Calculated properties

CsWH$_{2}$Cl$_{8}$ in #2
functional: HSE
calculated band gap: 1.43 eV

La$_{2}$AgZn in #123
functional: r²SCAN
bulk modulus: 50 GPa

CaYCuSe$_{3}$ in #63
functional: r²SCAN
volume: 23.3 Å³ per atom

NiS$_{2}$ in #166
functional: r2SCAN+rVV10
electron density of states mass: 1.7 m_e
effective density of conduction states at 300 K: 5.7e+19 per cm³
distance to the next conduction band: 1.00 eV
hole mass: 0.60 m_e
hole density of states mass: 2.9 m_e
effective density of valence states at 300 K: 1.2e+20 per cm³

Y$_{3}$AlSe$_{2}$ in #71
functional: r2SCAN+rVV10
states at the Fermi level: 0.20 per eV per atom

Zr$_{4}$Pt$_{2}$N in #227
functional: r²SCAN
wavelength (dip in reflectance): 420 nm
reflectance (dip in reflectance): 41 %

C$_{11}$H$_{9}$CdN$_{7}$O$_{4}$ in #2
functional: r2SCAN+rVV10
volume: 10.2 Å³ per atom

Ca3LaTe4 in I4/mmm
functional: r2SCAN+rVV10
resistivity times mean free path along worst axis: 42.2 ×10⁻¹⁶ Ω m²

Mg2InTi3S8 in R-3m
functional: r²SCAN
energy of formation: -1.43 eV per atom

TlBr$_{2}$Cl in #52
functional: r2SCAN+rVV10
distance to the next valence band: 0.00 eV

HfNiZn in #189
functional: r²SCAN
interband ε2 (3 eV): 15
interband ε2 (5 eV): 6.6

Tl$_{2}$CoCl$_{2}$F$_{2}$ in #12
functional: HSE
calculated band gap: 4.22 eV

CsCN7 in P212121
functional: r²SCAN
mean Bader charge (Cs): 0.91 e
mean Bader charge (C): 1.51 e
mean Bader charge (N): -0.35 e

NiCu$_{3}$ in #187
functional: r²SCAN
mean Bader charge (Ni): -0.06 e
mean Bader charge (Cu): 0.02 e

Th5Os2Au2 in Cmce
functional: r²SCAN
mean Bader basin volume (Th): 23.6 Å³
mean Bader basin volume (Os): 26.8 Å³
mean Bader basin volume (Au): 32.3 Å³

NaAgGa$_{2}$O$_{4}$ in #82
functional: r²SCAN
volume: 13.2 Å³ per atom